First-principles data

According to rev-vdW-DF2, an As-for-Se substitution (next to 3 W) in WCrSe<sub>4</sub> (space group #187) (1 in 16) has a unit-cell parameter a of 3.267 Å, a lattice parameter c of 12.64 Å, a mean distance between the dopant and its 3 nearest neighbours of 2.537 Å and a relative change in volume per atom of -1.296 %.

According to PBE+D3(BJ), Nb substituting for Mo in WMoTe4 (space group P-6m2) (1 in 4) has a unit-cell parameter a of 3.519 Å, a lattice parameter c of 13.38 Å, a mean distance between the dopant and its 6 nearest neighbours of 2.745 Å and a relative change in volume per atom of -0.481 %.

At the r²SCAN level, Mg2SeTe (space group Pmn21) shows a unit-cell parameter a of 4.381 Å, a unit cell dimension b of 7.642 Å and a lattice parameter c of 7.100 Å.

According to r²SCAN, Cd4Hg2S3Se3 (space group P3m1) has a unit-cell parameter a of 4.266 Å and a lattice parameter c of 20.88 Å.

At the PBEsol level, a Fe-for-Cu substitution in MgCuAl<sub>2</sub> (space group #63) (1 in 8) shows a unit-cell parameter a of 3.945 Å, a unit cell dimension b of 9.189 Å, a lattice parameter c of 7.119 Å, a mean distance between the dopant and its 9 nearest neighbours of 2.517 Å and a relative change in volume per atom of -0.392 %.

At the PBE level, a Cr-for-Al substitution in CsCl-type nickel monoaluminide (1 in 16) shows a unit-cell parameter a of 2.895 Å, a mean distance between the dopant and its 8 nearest neighbours of 2.529 Å and a relative change in volume per atom of 0.198 %.

According to PBE, marcasite FeTe2 (space group Pnnm) has a unit-cell parameter a of 5.257 Å, a unit cell dimension b of 6.254 Å and a lattice parameter c of 3.891 Å. When FeTe2 (Pnnm) is measured, a = 5.26 Å (ε, oP6, on the paper's own axes).

According to PBEsol, Ga<sub>3</sub>PO<sub>7</sub> (space group #160) has a unit-cell parameter a of 7.918 Å and a lattice parameter c of 6.762 Å. Experimentally, it has a = 7.885, c = 6.727 Å (trigonal).

At the PBE level, a Se-for-P substitution (next to 6 Mn and 3 Ni) in MnNiP (space group #189) (1 in 9) shows a unit-cell parameter a of 5.904 Å, a lattice parameter c of 3.483 Å, a mean distance between the dopant and its 9 nearest neighbours of 2.505 Å and a relative change in volume per atom of 2.306 %.

According to PBEsol, Mn<sub>3</sub>Fe<sub>3</sub>GaAs (space group #115) has a unit-cell parameter a of 3.589 Å, a lattice parameter c of 7.229 Å, a density of 8.507 g/cm³, a mean NN distance of 2.536 Å and an average distance from As to its 12 nearest neighbors of 2.539 Å.

According to PBEsol, Cr substituting for Fe (site 2 of 3) in Fe3Co10Ni (space group P3m1) (11.1% Cr) (remark: doubtful) has a unit-cell parameter a of 2.457 Å, a lattice parameter c of 28.06 Å, a mean distance between the dopant and its 12 nearest neighbours of 2.448 Å and a relative change in volume per atom of -0.286 %.

At the PBE level, a W-for-Mo substitution (site 3 of 3) in Ti<sub>3</sub>Mo<sub>3</sub>Al<sub>2</sub>C<sub>4</sub> (space group #156) (1 in 12) shows a unit-cell parameter a of 3.023 Å, a lattice parameter c of 18.67 Å, a mean distance between the dopant and its 3 nearest neighbours of 2.109 Å and a relative change in volume per atom of -0.001 %.

According to rev-vdW-DF2, a Bi-for-Se substitution (next to 3 Zr) in ZrMoSe<sub>2</sub>Te<sub>2</sub> (space group #156) (1 in 8) has a unit-cell parameter a of 3.529 Å, a lattice parameter c of 13.97 Å, a mean distance between the dopant and its 3 nearest neighbours of 3.039 Å and a relative change in volume per atom of 0.468 %.

According to PBE, CGeSi<sub>14</sub> (space group #111) has a unit-cell parameter a of 5.356 Å and a lattice parameter c of 10.65 Å.

According to PBEsol, Si substituting for N in Sc3NTe3 (space group P-62m) (1 in 4) has a unit-cell parameter a of 7.150 Å, a lattice parameter c of 3.819 Å, a mean distance between the dopant and its 3 nearest neighbours of 2.673 Å and a relative change in volume per atom of 1.746 %.

According to r²SCAN, Zn substituting for Pt in PtPdSi2 (space group Pmc21) (12.5% Zn) has a unit-cell parameter a of 3.537 Å, a unit cell dimension b of 6.049 Å, a lattice parameter c of 5.592 Å, a mean distance between the dopant and its 10 nearest neighbours of 2.664 Å and a relative change in volume per atom of 0.013 %.

At the PBEsol level, a Ga-for-Al substitution in AlBSb<sub>2</sub> (space group #160) (1 in 7) shows a unit-cell parameter a of 4.000 Å, a lattice parameter c of 20.25 Å, a mean distance between the dopant and its 4 nearest neighbours of 2.574 Å and a relative change in volume per atom of -0.256 %.

According to PBEsol, CuPt-type In<sub>0.5</sub>Al<sub>0.5</sub>P has a unit-cell parameter a of 4.009 Å, a lattice parameter c of 19.67 Å, a density of 3.708 g/cm³, a mean NN distance of 2.407 Å and a minimum distance between any two atoms of 2.354 Å.

At the PBE level, BaCa<sub>2</sub>F<sub>6</sub> (space group #12) shows a unit-cell parameter a of 7.128 Å, a unit cell dimension b of 12.11 Å, a lattice parameter c of 4.106 Å, a density of 3.799 g/cm³, a mean NN distance of 2.433 Å and an average distance from Ba to its 8 nearest neighbors of 2.633 Å.

According to PBEsol, a Si-for-As substitution (next to 3 Al and 1 Ga) in ordered Ga<sub>0.2</sub>Al<sub>0.8</sub>As (space group #8) (1 in 15) has a unit-cell parameter a of 6.953 Å, a unit cell dimension b of 20.14 Å, a lattice parameter c of 4.014 Å, a mean distance between the dopant and its 4 nearest neighbours of 2.422 Å and a relative change in volume per atom of 0.064 %.

At the PBEsol level, CuPt-ordered InAs<sub>0.5</sub>Sb<sub>0.5</sub> shows a unit-cell parameter a of 4.459 Å and a lattice parameter c of 21.88 Å.

At the PBEsol level, a Ti-for-Al substitution (next to 1 As and 3 P) in GaAl<sub>3</sub>P<sub>2</sub>As<sub>2</sub> (space group #1) (1 in 12) shows a unit-cell parameter a of 3.951 Å, a unit cell dimension b of 6.837 Å, a lattice parameter c of 6.820 Å, a mean distance between the dopant and its 4 nearest neighbours of 2.436 Å and a relative change in volume per atom of 0.547 %.

At the PBE+D3(BJ) level, a Sb-for-Te substitution in bismuth tellurochloride (space group #186) (under +4.5% of biaxial strain in the (0001) plane (on the ordered crystal's own axes), 12.5% Sb) shows a unit-cell parameter a of 4.435 Å and a mean distance between the dopant and its 3 nearest neighbours of 3.034 Å.

According to PBEsol, MoAlSi (space group #153) has a unit-cell parameter a of 4.718 Å, a lattice parameter c of 6.570 Å, a density of 5.939 g/cm³, a mean NN distance of 2.572 Å and a minimum distance between any two atoms of 2.569 Å.

At the PBEsol level, a S-for-Cl substitution (next to 6 K) in K<sub>2</sub>NaCl<sub>3</sub> (space group #164) (1 in 12) shows a unit-cell parameter a of 4.229 Å, a lattice parameter c of 10.70 Å, a mean distance between the dopant and its 6 nearest neighbours of 3.138 Å and a relative change in volume per atom of 0.580 %.

According to PBE, an Al-for-Cd substitution in Cd<sub>4</sub>SnSiO<sub>8</sub> (space group #216) (12.5% Al) has a unit-cell parameter a of 8.990 Å, a mean distance between the dopant and its 6 nearest neighbours of 2.011 Å and a relative change in volume per atom of -3.152 %.

At the PBEsol level, Al<sub>2</sub>InGa<sub>3</sub>As<sub>6</sub> (space group #157) shows a unit-cell parameter a of 6.998 Å, a lattice parameter c of 6.661 Å, a density of 4.864 g/cm³, a mean NN distance of 2.463 Å and an average distance from As to its 4 nearest neighbors of 2.484 Å.

According to PBE+D3(BJ), a Sb-for-Te substitution in ordered MoS<sub>1.5</sub>Te<sub>0.5</sub> (space group #187) (1 in 6) has a unit-cell parameter a of 3.208 Å, a lattice parameter c of 25.13 Å, a mean distance between the dopant and its 3 nearest neighbours of 2.780 Å and a relative change in volume per atom of -0.631 %.

According to PBE, a Br-for-S substitution (site 3 of 3) in alpha′-gallium(III) sulfide (space group #9) (1 in 18) has a unit-cell parameter a of 11.54 Å, a unit cell dimension b of 6.646 Å, a lattice parameter c of 7.156 Å, a mean distance between the dopant and its 2 nearest neighbours of 2.503 Å and a relative change in volume per atom of 2.972 %.

According to PBEsol, a Li-for-Ni substitution (next to 4 Mn and 8 Ni) in MnFePtNi<sub>5</sub> (space group #123) (20% Li) has a unit-cell parameter a of 3.661 Å, a lattice parameter c of 6.875 Å, a mean distance between the dopant and its 12 nearest neighbours of 2.515 Å and a relative change in volume per atom of 0.854 %.

At the PBE+D3(BJ) level, Ge5S7Se3 (space group P3m1) shows a unit-cell parameter a of 3.465 Å and a lattice parameter c of 29.19 Å.

According to PBEsol, lithium fluoride has a unit-cell parameter a of 4.008 Å, a density of 2.676 g/cm³, a mean NN distance of 2.004 Å and a minimum distance between any two atoms of 2.004 Å. In experiments on it, a = 4.028 Å (single crystal, from 2d of (200)) and the density is 2.64 g/cm³ (NaCl type).